First-principles data

1. orthorhombic MoNiP (Pnma): HSEsol electronic DOS in a window of about ±0.4 eV centered on the Fermi energy 0.463 states/eV per atom
2. hexagonal Ta4V3 (P6/mmm): TM electronic DOS in a window of about ±0.4 eV centered on the Fermi energy 1.030 states/eV per atom
3. monoclinic Ca2Ir2Al3 (C2/m), neutral vacancy on the Ca sublattice, periodic cell with 28 atoms: r2SCAN meta-GGA electronic DOS in a window of about ±0.4 eV centered on the Fermi energy 0.453 states/eV per atom
4. tetragonal Y2CoPdC (P4/mmm): r2SCAN meta-GGA electronic DOS in a window of about ±0.4 eV centered on the Fermi energy 0.458 states/eV per atom
5. Sr6PtBi2 (P-62m), Hf substituting for Sr (11-fold site), 1 in 18: r2SCAN+D3(BJ)-ATM electronic DOS in a window of about ±0.4 eV centered on the Fermi energy 0.569 states/eV per atom
6. Fe5Pt2Ni (Pbam), neutral Ni vacancy, 32-atom cell: HISS electronic DOS in a window of about ±0.4 eV centered on the Fermi energy 0.256 states/eV per atom, spin polarization ratio near the Fermi energy -34.54 %, total spin moment per cell 68.61 Bohr magnetons, largest local spin magnetic moment μ_spin 3.458 Bohr magnetons
7. orthorhombic Ca2CoNiN2 (Pmmm): r2SCAN meta-GGA (remark: doubtful: the cells may be in different spin or electronic states, so their differences needn't come from the stated change) electronic DOS in a window of about ±0.4 eV centered on the Fermi energy 0.538 states/eV per atom
8. Mo2FeB2 (P4/mbm), Al substituting for B, 1 in 12: HSE06 hybrid DFT electronic DOS in a window of about ±0.4 eV centered on the Fermi energy 0.374 states/eV per atom, spin polarization ratio near the Fermi energy 18.34 %, total spin moment per cell 17.8 Bohr magnetons, largest local spin magnetic moment μ_spin 2.924 Bohr magnetons